First-principles data

LDA+U gives Li2CaTiO4 (space group I-42m) a bulk modulus of 100 GPa.